DFT results

## Hf2Bi (space group I4/mmm)
HSE06 hybrid DFT results
calculated band-gap energy: 0.00 eV

## InGaScP3 (space group P63mc, hexagonal), using the InGaAlP3 cell parameters
HSE12 results
calculated band-gap energy: 1.80 eV